Computed values

Task: estimate the PBEsol result for Co1 Cu4 Ni1 (R-3m, no. 166).
Answer: total magnetic moment per atom 0.25 μ_B/atom

Task: estimate the PBEsol result for Mn1 Os1 Ti2 (Fm-3m, no. 225) (at p = 1.5 GPa).
Answer: total magnetic moment per atom 0.12 μ_B/atom

Q: What does PW91 give for Al2 Co1 Ti1 (Fm-3m, no. 225) (fixed FeCoAl₂ cell)?
A: The total magnetic moment per atom is 0.31 μ_B/atom.

Q: What does r²SCAN give for Ba5 Bi1 O10 V2 (Cm, no. 8)?
A: The total magnetic moment per atom is 0.17 μ_B/atom.